Simulation summary

| Crystal | Space group | measured | Theory | Elastic tensor component C33 [GPa] | Elastic tensor component C44 [GPa] | Elastic tensor component C66 [GPa] |
|---|---|---|---|---|---|---|
| sodium beta-alumina (NaAl₁₁O₁₇) | - | C33 = 230 GPa (beta alumina, single crystal, optical interferometry), C44 = 50 GPa (beta alumina, single crystal, inelastic neutron scattering), C66 = 108 GPa (beta alumina, single crystal, optical interferometry) | rev-vdW-DF2 | 256 | 37.6 | 98.7 |
| C15 NbCr₂ | - | - | r²SCAN+rVV10 | 317 | 75.5 | 75.5 |
| 413 MAX phase AlTi₄N₃ | - | - | BEEF-vdW | 367 | 158 | 150 |
| lutetium sesquioxide | Ia3̄ | - | revPBE | 219 | 73.8 | 73.8 |
| chalcopyrite copper indium ditelluride | - | - | DFT-PBE | 58.8 | 26.5 | 27.0 |
| brownmillerite Sr₂Co₂O₅ | Ima2 | - | hybrid DFT (HSE06) | 194 | 52.9 | 62.2 |
| CoS2 | Pa-3 | - | DFT-PBE | 216 | 73.0 | 73.0 |
| zincblende boron monophosphide | - | C44 = 160 GPa (293 K) | revPBE+D3 | 358 | 201 | 201 |
| beta-Ga2O3 | C2/m | - | BEEF-vdW | 300 | 39.1 | 88.7 |
| indium monoantimonide-I | - | C44 = 30.2 GPa (ZnS type, single crystal, adiabatic) | revPBE+D3 | 59.5 | 26.6 | 26.6 |
| kagome-staircase nickel orthovanadate | - | - | r²SCAN+D3 | 248 | 65.7 | 71.0 |
| CsMnBr3 | P63/mmc | C33 = 39.3 GPa (single crystal, 298 K, ultrasonic phase comparison), C44 = 2.9 GPa (single crystal, 298 K, ultrasonic phase comparison) | DFT (LDA) | 49.0 | 6.5 | 12.3 |
| wolframite-type MgWO4 | P2/c | - | BEEF-vdW | 265 | 58.4 | 31.6 |
| pyrope (Mg₃Al₂Si₃O₁₂) | - | C44 = 90 GPa (pyrope, garnet, single crystal, 298 K) | revTPSS | 286 | 88.4 | 88.4 |
| Zr₂InC MAX phase | - | - | DFT (LDA) | 244 | 81.2 | 102 |
| forsterite (dimagnesium silicate) | Pnma | - | rVV10 | 308 | 75.1 | 61.8 |
| AlB2-type TaB2 | P6/mmm | - | DFT-PBEsol | 478 | 227 | 240 |
| Be₃Al₂Si₆O₁₈ beryl | - | C33 = 257 GPa (beryl), C44 = 66.1 GPa (hexagonal, single crystal, 298 K), C66 = 91 GPa (beryl, single crystal, adiabatic) | BEEF-vdW | 264 | 60.9 | 83.0 |
| barium magnesium tetrafluoride | Cmc2₁ | - | B3LYP | 97.9 | 21.4 | 29.9 |
| CsCl-type caesium bromide | Pm3̄m | C44 = 7.5 GPa (CsCl type, single crystal, 298 K) | PBE+D3 | 29.5 | 7.4 | 7.4 |
| platinum diarsenide | Pa3̄ | - | DFT (r2SCAN) | 335 | 81.0 | 81.0 |
| C15 Laves phase TaV₂ | - | - | r²SCAN+rVV10 | 274 | 26.8 | 26.8 |
| Nb₄AlC₃ | P6₃/mmc | - | PBE+D3 | 365 | 177 | 158 |
| perovskite calcium metastannate | - | - | DFT-PBEsol | 247 | 71.7 | 90.9 |